r²SCAN+rVV10 gives the reaction Sn-O + CH3OH → Sn-OCH3 + H-O of one molecule with one Sn-O bond in amorphous SnO2 network (adsorbate-free starting structure, one typical 2.28 Å bond, first shell of the target Sn: 6 O, of the leaving O: 3 Sn at 100° and 136° to the bond) (remark: a learned potential made the glass) a Bader charge of the attacked Sn of 2.54 e and a Bader charge of the leaving O of -1.29 e.